compound; case; functional; remark; result
non-crystalline In–Ga–Zn oxide with [In]:[Ga]:[Zn] = 4:1:1; "O atom (bonded to 3 In and 1 Ga; 3.14 Å from the defect) at an O vacancy holding one H (charge +1; as H on metal; the missing O was bonded to 2 In and 1 Ga; nearest metals Ga at 1.7 Å, In at 2.4 Å, In at 2.6 Å, In at 3.3 Å and In at 3.6 Å)"; r2SCAN; "such values missed their lab check; a learned potential made the glass; the sign means little, as η is near 1"; "C_Q(¹⁷O) 1.97 MHz; quadrupolar asymmetry 0.95"
non-crystalline In–Ga–Zn oxide with [In]:[Ga]:[Zn] = 2:1:2; "O atom (neighbours Zn at 2.01 Å (which has 5 O), In at 2.20 Å (6 O), In at 2.21 Å (6 O), In at 2.22 Å (4 O); 2.66 Å from the defect) at an O vacancy holding two H (charge 0; as two H on metals; the missing O was bonded to 3 In and 1 Zn; nearest metals In at 2.0 Å, Zn at 2.1 Å, In at 2.2 Å, In at 2.3 Å and Zn at 3.6 Å)"; r2SCAN; "not checked against measurements; a learned potential made the glass; with the core hole its sign may differ"; "initial-state O 1s core-level shift (CLS) from the mean O binding energy in the defect-free film -0.21 eV; initial-state O 1s core-level shift (CLS) from the same atom's binding energy in the pristine structure -0.30 eV"